Computed values

* 2H-copper aluminum dioxide, +2% biaxial strain in the (11-20) plane, other dimensions held: GLLB-SC theoretical smallest direct gap 3.847 eV